First-principles data

crystal	system	theory	remark	result
bare Ru(0001)	reaction Ru(tmm)(CO)3 → Ru(tmm)(CO)3* (between the inhibitors; Ru(tmm)(CO)3 = tricarbonyl(trimethylenemethane)ruthenium) at a full inhibitor layer of (dimethylamino)dimethyl(octyl)silane (bound by SiMe2(nOct)(NMe2) → SiC12H28N* + ½ H2; 1.9 per nm²), 1.57 nm² cell, gas at 10 Pa	transition-state theory on rev-vdW-DF2//r²SCAN+rVV10	not checked against measurements; from a constrained structure, not a true saddle; the top may be a constrained point on the way into the layer; with estimated vibrations	Arrhenius activation energy of the reaction from the adsorbed state (250 °C) 0.61 eV; log10 of the rate constant of the reaction from the adsorbed state in s⁻¹ (250 °C) 6.2; log10 of the reverse rate constant in s⁻¹ (250 °C) -8.5; log10 of the reaction probability per collision (250 °C) -4.5
bare Cu(111)	reaction [CHO2]* + Ru(tmm)(CO)3 → [CHO2]Ru(tmm)(CO)2* + CO (Ru(tmm)(CO)3 = tricarbonyl(trimethylenemethane)ruthenium) at a full inhibitor layer of HCOOH (bound by HCOOH → CHO2* + ½ H2; 6.7 per nm²), less one molecule per cell,, 1.48 nm² cell, gas at 10 Pa	transition-state theory on optB88-vdW//r²SCAN+rVV10	not checked against measurements; with estimated vibrations	Arrhenius activation energy of the reaction from the adsorbed state (250 °C) 1.55 eV; log10 of the rate constant of the reaction from the adsorbed state in s⁻¹ (250 °C) -2.4; log10 of the reverse rate constant in s⁻¹ (250 °C) 5.2; Arrhenius activation energy of desorption of the gaseous product (250 °C) 0.79 eV; log10 of the rate constant of desorption of the gaseous product in s⁻¹ (250 °C) 6.9; log10 of the reaction probability per collision (250 °C) -12.5
bare cubic TaN(100), distorted	reaction Ta(NMe2)5 → Ta(NMe2)4* + NMe2* (Ta(NMe2)5 = pentakis(dimethylamido)tantalum) at a full inhibitor layer of acetic acid (bound by AcOH → C2H3O2* + ½ H2; 5.2 per nm²), less one molecule per cell,, 1.54 nm² cell, gas at 10 Pa	transition-state theory on r²SCAN+rVV10	not checked against measurements; from a constrained structure, not a true saddle; the ideal slab's distortion is peculiar to this cell; with estimated vibrations	Arrhenius activation energy of the reaction from the adsorbed state (250 °C) 1.61 eV; log10 of the prefactor of the reaction from the adsorbed state in s⁻¹ (250 °C) 10.2; log10 of the rate constant of the reaction from the adsorbed state in s⁻¹ (250 °C) -5.3; log10 of the forward rate per site in s⁻¹, ignoring the reverse reaction (250 °C) -10.3
clean NiAl(110) surface	reaction HfCp(NMe2)3 → C11H22HfN3* + H* (by C-H scission; HfCp(NMe2)3 = (cyclopentadienyl)tris(dimethylamido)hafnium), 0.92 nm² cell, gas at 10 Pa	transition-state theory on r²SCAN+rVV10	this method missed its lab check on sticking probabilities; crowded by its periodic images	Arrhenius activation energy of the reaction from the adsorbed state (250 °C) 1.06 eV; log10 of the prefactor of the reaction from the adsorbed state in s⁻¹ (250 °C) 15.4; log10 of the rate constant of the reaction from the adsorbed state in s⁻¹ (250 °C) 5.2
amorphous TiO2 with 4.1 OH per nm², carrying the product of O-H* + Ru(EtCp)(NC4H4) → O-Ru(EtCp)* + pyrrole	reaction Ru(EtCp)* + H2 → RuH* + EtCpH, 1.46 nm² cell, gas at 10 Pa	transition-state theory on optB88-vdW//r²SCAN+rVV10	not checked against measurements; from a constrained structure, not a true saddle; one patch of a glass that a learned potential made; with estimated vibrations	Arrhenius activation energy of the reaction from the adsorbed state (250 °C) 1.67 eV; log10 of the rate constant of the reaction from the adsorbed state in s⁻¹ (250 °C) -1.6; log10 of the reaction probability per collision (250 °C) -16.2
amorphous HfO2 with 6.7 OH per nm²	reaction Hf(NMe2)4 → HfC8H24N4(H)* (in which the surface's O-H bond parts, with what it took from the surface in brackets; Hf(NMe2)4 = tetrakis(dimethylamido)hafnium) at a full inhibitor layer of 1-hexyne (bound by BuCCH + OH* → C6H9* + H2O; 5.0 per nm²), 1.19 nm² cell, gas at 10 Pa	transition-state theory on ωB97M-V//r²SCAN+rVV10	not checked against measurements; a higher saddle may lie on the way; an unconfirmed saddle; one patch of a glass that a learned potential made; the inhibitors move aside, over an unknown barrier; with estimated vibrations	Arrhenius activation energy of the reaction from the adsorbed state (250 °C) 2.45 eV; log10 of the rate constant of the reaction from the adsorbed state in s⁻¹ (250 °C) -13.7; log10 of the forward rate per site in s⁻¹, ignoring the reverse reaction (250 °C) -23.7
clean (110) surface of molybdenum	reaction InMe3 → InMe2* + Me* (InMe3 = trimethylindium) at a full inhibitor layer of butanethiol (bound by BuSH → C4H9S* + ½ H2; 5.9 per nm²), 1.54 nm² cell, gas at 10 Pa	transition-state theory on optB88-vdW//r²SCAN+rVV10	not checked against measurements; from a constrained structure, not a true saddle; the inhibitors move aside, over an unknown barrier; the top may be a constrained point on the way into the layer; with estimated vibrations	Arrhenius activation energy of the reaction from the adsorbed state (250 °C) 2.67 eV; log10 of the rate constant of the reaction from the adsorbed state in s⁻¹ (250 °C) -13.7; log10 of the reverse rate constant in s⁻¹ (250 °C) 7.9; log10 of the forward rate per site in s⁻¹, ignoring the reverse reaction (250 °C) -21.6
disordered RuO₂/Ru(0001) with 3.8 OH nm⁻², a stand-in for ruthenium's native oxide	reaction C4H9S* + H2O → BuSH + OH* at a full inhibitor layer of butanethiol (bound by BuSH + OH* → C4H9S* + H2O; 3.8 per nm²), 1.57 nm² cell, gas at 10 Pa	transition-state theory on rev-vdW-DF2//r²SCAN+rVV10	r2SCAN+rVV10 missed its lab check on layers' densities and losses; a higher saddle may lie on the way; a structure isn't fully relaxed; its electronic state is in doubt; one patch of a glass that a learned potential made	Arrhenius activation energy of the reaction from the adsorbed state (250 °C) 1.82 eV; log10 of the rate constant of the reaction from the adsorbed state in s⁻¹ (250 °C) -3.4; log10 of the reaction probability per collision (250 °C) -14.5
pristine W-terminated WC(0001) surface	reaction HfCp(NMe2)3 → C11H22HfN3* + H* (by C-H scission; HfCp(NMe2)3 = (cyclopentadienyl)tris(dimethylamido)hafnium), 0.88 nm² cell, gas at 10 Pa	transition-state theory on r²SCAN+rVV10	this method missed its lab check on sticking probabilities; crowded by its periodic images	Arrhenius activation energy of the reaction from the adsorbed state (250 °C) 0.45 eV; log10 of the prefactor of the reaction from the adsorbed state in s⁻¹ (250 °C) 13.0; log10 of the rate constant of the reaction from the adsorbed state in s⁻¹ (250 °C) 8.7; log10 of the reverse rate constant in s⁻¹ (250 °C) -6.2; log10 of the reaction probability per collision (250 °C) 0.0
amorphous SiO₂ with 4.1×10¹⁴ OH/cm²	reaction [C7H5O2]* + Ru(tmm)(CO)3 → [C7H5O2]Ru(tmm)(CO)2* + CO (Ru(tmm)(CO)3 = tricarbonyl(trimethylenemethane)ruthenium) at a full inhibitor layer of benzoic acid (bound by PhCOOH + OH* → C7H5O2* + H2O; 3.4 per nm²), less one molecule per cell,, 1.45 nm² cell, gas at 10 Pa	transition-state theory on HSE06-D3(BJ)//r²SCAN+rVV10	not checked against measurements; an unconfirmed saddle; one patch of a glass that a learned potential made; the slab has a lower form; with estimated vibrations	Arrhenius activation energy of the reaction from the adsorbed state (250 °C) 1.83 eV; log10 of the rate constant of the reaction from the adsorbed state in s⁻¹ (250 °C) -3.5; log10 of the reverse rate constant in s⁻¹ (250 °C) 7.9; log10 of the reaction probability per collision (250 °C) -13.8
a-Si₂N₂O with NH₂, OH and NH surface densities of 1.7, 3.4 and 3.4 nm⁻²	reaction N-H* + MoCl5 → N-MoCl4* + HCl, 1.18 nm² cell, gas at 10 Pa	transition-state theory on HSE06-D3(BJ)//r²SCAN+rVV10	r2SCAN+rVV10 missed its lab check on sticking probabilities; includes a surface proton's move; its edge-sharing tetrahedra may be unusually reactive; one patch of a glass that a learned potential made; the slab has a lower form; with estimated vibrations	Arrhenius activation energy of the reaction from the adsorbed state (250 °C) 0.92 eV; log10 of the rate constant of the reaction from the adsorbed state in s⁻¹ (250 °C) 4.0
amorphous WO3 with 4.1 OH per nm² (a model of tungsten's native oxide), carrying the product of O-H* + Ru(dmpd)2 → O-Ru(dmpd)* + Hdmpd	reaction Ru(dmpd)* + H2 → RuH* + Hdmpd, 1.46 nm² cell, gas at 10 Pa	transition-state theory on rev-vdW-DF2//r²SCAN+rVV10	not checked against measurements; one patch of a glass that a learned potential made; the precursor's own reaction is doubtful	Arrhenius activation energy of the reaction from the adsorbed state (250 °C) 0.31 eV; log10 of the rate constant of the reaction from the adsorbed state in s⁻¹ (250 °C) 9.7; log10 of the reverse rate constant in s⁻¹ (250 °C) 12.0; log10 of the forward rate per site in s⁻¹, ignoring the reverse reaction (250 °C) 2.7